Calculated properties

Compound	Symmetry	System	Method	on-site force constant of Se along the softest direction [eV/Å²]	on-site force constant of Se along the intermediate principal axis [eV/Å²]	Largest eigenvalue of the on-site force-constant matrix of Se [eV/Å²]
alpha-Al2O3	R-3c	Se on O's site, charge +4, Se relaxed off the site, like an interstitial beside a vacancy	DFT (PBEsol)	10.3	28.5	32.0